First-principles data

- rhombohedral bismuth iron oxide, neutral Bi vacancy defect (Vac_Bi), 30-atom cell: RPBE net spin moment of the cell 1 μB, largest spin moment on one atom 3.732 μB
- KLiMnO2 in C2/m, no. 12, Fe at the Mn position (Fe_Mn), 1 in 6: AM05 (remark: doubtful: the moment doesn't fit the electron count, so bands are partly filled on this k-mesh) net spin moment of the cell 28.73 μB, largest spin moment on one atom 4.183 μB
- MgCdTe2 in P3m1, no. 156, Bi at the Mg position (Bi_Mg), 1 in 9: GGA-PBEsol (remark: doubtful) net spin moment of the cell 0.494 μB, largest spin moment on one atom 0.109 μB
- KMgAs in P4/nmm, no. 129, neutral K vacancy defect (Vac_K), 24-atom cell: vdW-DF (remark: doubtful) net spin moment of the cell 0.466 μB, largest spin moment on one atom 0.062 μB
- InGa4AlSb6 in P3m1, neutral Sb-on-Ga antisite (site 4 of 4), 36-atom cell: r²SCAN (remark: doubtful) net spin moment of the cell 0.438 μB, largest spin moment on one atom 0.046 μB
- Mo4S3Se3Te2 in P3m1, Sb substituting for Mo (site 2 of 4), 8.33% Sb: optB88-vdW (remark: doubtful: the moment doesn't fit the electron count, so bands are partly filled on this k-mesh) net spin moment of the cell 0.638 μB, largest spin moment on one atom 0.250 μB
- LiMnRhO4 in Imma, no. 74, neutral Mn vacancy defect (Vac_Mn), 28-atom cell: PBEsol+U net spin moment of the cell 11 μB, largest spin moment on one atom 3.108 μB
- In2Ga2Se3Te in P3m1, no. 156, Bi at the Te position (Bi_Te), 1 in 4: PBEsol+D3(BJ) (remark: doubtful) net spin moment of the cell 0.332 μB, largest spin moment on one atom 0.062 μB
- Cs3NbO8 in I-42m, no. 121, neutral Cs vacancy defect (Vac_Cs) (12-fold site), 48-atom cell: GGA-PBEsol net spin moment of the cell 1 μB, largest spin moment on one atom 0.068 μB
- SiGe15 in P3m1, no. 156, neutral Ge vacancy defect (Vac_Ge) (site 12 of 15), 48-atom cell: AM05 (remark: doubtful: the moment doesn't fit the electron count, so bands are partly filled on this k-mesh) net spin moment of the cell 0.500 μB, largest spin moment on one atom 0.070 μB
- zinc-blende SiGe in F-43m, neutral Ge vacancy, 32-atom cell: r²SCAN (remark: doubtful) net spin moment of the cell 2 μB
- tetragonal zirconium(IV) oxide, N at the O position (N_O), 25% N: GGA-PBE net spin moment of the cell 1 μB, largest spin moment on one atom 0.525 μB
- LuIn2GaO6 in R3, no. 146, neutral Ga vacancy defect (Vac_Ga), 40-atom cell: GGA-PBE net spin moment of the cell 3 μB, largest spin moment on one atom 0.347 μB
- In2BAlN4 in I-4, no. 82, Cd at the In position (Cd_In) (site 2 of 2), 1 in 10: r²SCAN net spin moment of the cell 0.994 μB, largest spin moment on one atom 0.110 μB
- luzonite-type InGa3As4, neutral In vacancy defect (Vac_In), 32-atom cell: r²SCAN (remark: doubtful: the moment doesn't fit the electron count, so bands are partly filled on this k-mesh) net spin moment of the cell 1.889 μB, largest spin moment on one atom 0.167 μB
- Zr2SeTe3 in P3m1, no. 156, I at the Te position (I_Te) (site 1 of 3), under -0.5% of biaxial strain in the (0001) plane, 16.7% I: LDA (remark: doubtful) net spin moment of the cell 0.269 μB, largest spin moment on one atom 0.103 μB
- Ge3SiO8 in Cmmm, N substituting for O (site 3 of 3), 1 in 16: r²SCAN net spin moment of the cell 1 μB
- boron subphosphide (B6P) in R-3m, no. 166, neutral P vacancy defect (Vac_P), 28-atom cell: GGA-PBE net spin moment of the cell 0.996 μB, largest spin moment on one atom 0.291 μB
- BaSrMn2O6 in P6_3/mmc, no. 194, neutral Mn vacancy defect (Vac_Mn), 40-atom cell: GGA-PBEsol (remark: not the ground state) net spin moment of the cell 17 μB, largest spin moment on one atom 2.117 μB
- TiSiN2O in Cc, neutral Ti vacancy, 40-atom cell: GGA-PBEsol (remark: doubtful) net spin moment of the cell 2 μB
- gallium monoselenide (GaSe), Hg at the Ga position (Hg_Ga) in a sheet, under -1% of biaxial strain in its plane, 12.5% Hg: PBEsol+D3(BJ) (remark: doubtful: the moment doesn't fit the electron count, so bands are partly filled on this k-mesh) net spin moment of the cell 0.750 μB, largest spin moment on one atom 0.066 μB
- calcite-type iron(III) borate, Ni at the Fe position (Ni_Fe), 1 in 8: LDA net spin moment of the cell 4 μB, largest spin moment on one atom 4.030 μB
- WMoO6 in P2_1/m, no. 11, N at the O position (N_O) (site 2 of 6), 4.17% N: GGA-PBE net spin moment of the cell 1 μB, largest spin moment on one atom 0.693 μB
- lithium alanate (LiAlH4) in Cmm2, no. 35, neutral Al vacancy defect (Vac_Al), under +0.75% of biaxial strain in the (110) plane, 48-atom cell: r²SCAN net spin moment of the cell 3 μB, largest spin moment on one atom 0.255 μB
- Ga4P3As in Amm2, no. 38, neutral Ga vacancy defect (Vac_Ga) (next to 4 P), 32-atom cell: r2SCAN+D3(BJ) (remark: doubtful: the moment doesn't fit the electron count, so bands are partly filled on this k-mesh) net spin moment of the cell 1.534 μB, largest spin moment on one atom 0.214 μB
- Th2N2BrCl in P2_1/m, no. 11, S at the Br position (S_Br), 1 in 4: r²SCAN net spin moment of the cell 1 μB, largest spin moment on one atom 0.416 μB
- NaHF2 in I4/mcm, neutral Na vacancy, 32-atom cell: TPSS net spin moment of the cell 1 μB, largest spin moment on one atom 0.087 μB
- SiGeN2O in P21, As substituting for O, 25% As: AM05 net spin moment of the cell 1 μB, largest spin moment on one atom 0.309 μB
- WMoTe4 in P-6m2, no. 187, Al at the Mo position (Al_Mo), 1 in 4: rev-vdW-DF2 (remark: doubtful: the moment doesn't fit the electron count, so bands are partly filled on this k-mesh) net spin moment of the cell 0.825 μB, largest spin moment on one atom 0.184 μB
- ZrTi3O8 in P2/m, no. 10, neutral O vacancy defect (Vac_O) (site 2 of 4), 48-atom cell: r²SCAN net spin moment of the cell 2 μB, largest spin moment on one atom 0.257 μB
- hexagonal cesium cadmium tribromide, Sb at the Cd position (Sb_Cd), 1 in 6: r²SCAN net spin moment of the cell 0.997 μB, largest spin moment on one atom 0.365 μB
- SrAg4CdO4 in C2, no. 5, neutral Ag vacancy defect (Vac_Ag) (site 1 of 2), 30-atom cell: GGA-PBE (remark: doubtful: the moment doesn't fit the electron count, so bands are partly filled on this k-mesh) net spin moment of the cell 0.830 μB, largest spin moment on one atom 0.091 μB